SevenNet-0 (machine-learned potential) run on MnNbZr [No. 74], uniaxially strained by -1.6% along [001] (remark: doubtful: it relaxed to a cell whose proportions differ from the given one's by over 8%) finished: energy difference ΔE with respect to the unstrained lattice = 0.729 meV atom⁻¹, uniaxial tensile stress (negative in compression) = -0.906 GPa
MACE-MPA-0+D3(BJ) (machine-learned potential) run on TiSiO4 [Cmmm], +2% biaxial strain in the (001) plane, other dimensions held finished: energy difference ΔE with respect to the unstrained lattice = 11.84 meV atom⁻¹, mean in-plane stress (negative in compression) = 9.808 GPa
r2SCAN+D3(BJ)-ATM run on Al3YLa2O9 [No. 164], uniaxially strained by -0.8% along [11-20] finished: energy difference ΔE with respect to the unstrained lattice = 0.806 meV atom⁻¹, uniaxial tensile stress (negative in compression) = -3.088 GPa
DFT-PBEsol run on zinc-blende ZnS [No. 216], applied [110]–[001] shear of +3% finished: energy difference ΔE with respect to the unstrained lattice = 2.630 meV atom⁻¹, shear stress σs = 1.465 GPa
MACE-MPA-0 (machine-learned potential) run on Ca2Mg4AsBi3 [No. 8], uniaxially strained by -1.2% along [001] finished: energy difference ΔE with respect to the unstrained lattice = 0.689 meV atom⁻¹, uniaxial tensile stress (negative in compression) = -0.640 GPa
PET-OMat-S (machine-learned potential) run on GeBiSbTe4, sheet, -2% uniaxial strain in its plane, at right angles to a shortest lattice vector finished: energy difference ΔE with respect to the unstrained lattice = 1.380 meV atom⁻¹, in-plane uniaxial stress (+ tensile, − compressive) = -0.970 N/m
GFN1-xTB (tight binding) run on ordered BeSe0.75S0.25 [No. 215], biaxially strained by -3% in the (111) plane finished: energy difference ΔE with respect to the unstrained lattice = 23.29 meV atom⁻¹, mean in-plane stress (negative in compression) = -8.052 GPa
DFT (LDA) run on ordered HgS0.5Se0.5 [No. 8], biaxially strained by +1.2% in the (001) plane finished: energy difference ΔE with respect to the unstrained lattice = 1.477 meV atom⁻¹, mean in-plane stress (negative in compression) = 0.747 GPa
DFT (LDA) run on HfLi2O3 [No. 12], biaxially strained by +2% in the (001) plane finished: energy difference ΔE with respect to the unstrained lattice = 8.304 meV atom⁻¹, mean in-plane stress (negative in compression) = 6.712 GPa
GFN1-xTB (tight binding) run on MoSSe [No. 187], uniaxially strained by -0.8% along [1-100] (remark: doubtful: it relaxed to a cell whose proportions differ from the given one's by over 8%) finished: energy difference ΔE with respect to the unstrained lattice = 0.487 meV atom⁻¹, uniaxial tensile stress (negative in compression) = -1.042 GPa
MACE-MPA-0 (machine-learned potential) run on Ni2HfSi2 [No. 139], uniaxially strained by -2% along [001] finished: energy difference ΔE with respect to the unstrained lattice = 2.826 meV atom⁻¹, uniaxial tensile stress (negative in compression) = -3.346 GPa
MACE-MPA-0 (machine-learned potential) run on Y2CoGa8 [P4/mmm], -2% uniaxial strain along [001] finished: energy difference ΔE with respect to the unstrained lattice = 2.570 meV atom⁻¹, uniaxial tensile stress (negative in compression) = -2.276 GPa